α-germanium, Y_Ge defect, at the measured lattice, charge 0, spin 1/2, about C3v symmetry, nucleus: Ge with 4 Ge at 2.45 to 2.48 Å, 4.35 Å from the atom with the most spin, mean of 3 alike; r2SCAN on HSE06 geometries (remark: this charge is never the stable one; probably depends on the cell's size; sensitive to the k-mesh; the isotropic part lacks core polarization); isotropic ⁷³Ge hyperfine constant: -6.59 MHz; ⁷³Ge anisotropic hf coupling A_aniso (A∥ = A_iso + 2A_aniso): -1.57 MHz